DFT results

| compound | symmetry | method | remark | atomic volume [Å3/atom] |
|---|---|---|---|---|
| GaRb₂Se₆Tl | Cm, #8 | PET-OMat-S (machine-learned potential) | doubtful: it relaxed to a cell whose proportions differ from the given one's by over 8% | 34.0 |
| Rh3Al | I4/mmm | MS-PBEl | - | 13.6 |
| BeCdSeTe | Pmm2, #25 | DFT (LDA) | - | 24.2 |
| Rh₂ScSi₂ | Fmmm, #69 | DFT (r2SCAN) | - | 15.4 |